Hf₂Al (I4/mcm, No. 140) by r²SCAN+rVV10+SOC => density of states within about 0.2 eV of the Fermi level 0.929 states/eV per atom
Sc5Bi4Se (I4/mmm), (001) surface, 14.6 Å film by GGA-PBEsol => density of states within about 0.2 eV of the Fermi level 0.310 states/eV per atom